First-principles data

According to PBE, silica [Fdd2, orthorhombic] has a formation energy of -2.77 eV per atom. In experiments on SiO2 (amorphous, glass), the formation enthalpy is -903.49 kJ/mol.
At the PBE0 level, NaLi2AlF6 (sodium lithium aluminum fluoride) [I41/acd, tetragonal] shows a calculated VBM–CBM gap of 10.41 eV.
At the PBE level, TaOsIrZn intermetallic [F-43m, cubic] shows a formation energy of -0.36 eV per atom.
At the r2SCANh level, lithium boron nitride [I41/amd, tetragonal] shows a calculated VBM–CBM gap of 4.53 eV.
According to PBE, Pb2HfO4 (lead hafnium oxide) [C2/c, monoclinic] has a net magnetization of 0.00 μB per atom.
At the r2SCAN+rVV10 level, KTiF4 (potassium titanium fluoride) [P4/mmm, tetragonal] shows a maximum on-site magnetic moment of 0.68 μB, a volume magnetization μ0M of 0.00 T and an energy gain of the FM state over the most stable alternative spin configuration of -42 meV per magnetic atom.
At the PBE level, Zr6Os7Si5 (zirconium osmium silicide) [Pmm2, orthorhombic] shows a mass density of 11.34 g cm⁻³, a decomposition energy (negative if stable) of 56 meV per atom, an E_coh of 7.32 eV per atom and a density of states at the Fermi level of 0.54 per eV per atom.
At the r2SCAN+rVV10 level, Y2MgNi2 [P4/mbm] shows a net magnetization of 0.00 μB per atom.
According to r²SCAN, YAu intermetallic [Cmcm, orthorhombic] has an elastic shear modulus of 18 GPa and an elastic modulus of 50 GPa.
At the HSE06 level, Tl2TiBr6 (thallium titanium bromide) [P21/c, monoclinic] shows a calculated direct band gap of 2.38 eV.
At the r²SCAN level, Ti2Nb3Ge3 [Cmcm] shows a cell volume per atom of 16.3 A^3/atom.
According to r2SCAN+rVV10, MoTcCl7 (molybdenum technetium chloride) [P1, triclinic] has a mass density of 3.59 g cm⁻³, a decomposition energy (negative if stable) of 55 meV per atom and an E_coh of 3.51 eV per atom.
At the r2SCAN+rVV10 level, SrCrSb (strontium chromium antimonide) [P4/nmm, tetragonal] shows a formation energy of -0.69 eV per atom.
According to r2SCAN+rVV10, TlSbP2Se6 [P21, monoclinic] has an energy to release solid Se of 0.24 eV per Se atom and a relative mass loss Δm/m0 for the first Se removal step of 27.5 %.
According to r²SCAN, WRu3Ga2 [P-3m1] has a cell volume per atom of 14.0 A^3/atom.
At the r²SCAN level, HfPt5Zn2 intermetallic [I4/mmm, tetragonal] shows a K0 of 219 GPa.